{"compound": "RaZn2P2", "space_group": "P-3m1", "method": "TM", "atomic volume [Å3/atom]": 22.3}